Computed values

triclinic LiAgHgSiSe3Te (P1)
functional: r²SCAN+rVV10
remark: doubtful: it includes the strain energy of another functional's geometry
energy of mixing ΔE_mix (reference states: Ag2HgSiSe3Te and Li2HgSiSe3Te, both in space group Cm): -1.517 meV per atom